First-principles data

Stillinger-Weber (force field) predicts that tetragonal Hg2ZnSTe2 (I-4m2, #119) has a G_VRH of 17.27 GPa, a Young's modulus E in the Hill approximation of 46.54 GPa, a single-crystal elastic constant C11 of 72.32 GPa, a single-crystal elastic constant C12 of 35.62 GPa, a single-crystal elastic constant C13 of 42.99 GPa and a single-crystal elastic constant C33 of 71.04 GPa.

GGA-PBEsol gives cubic ScNi2In (Fm-3m, #225) a N(E) within ~0.4 eV of EF of 0.670 states/eV per atom.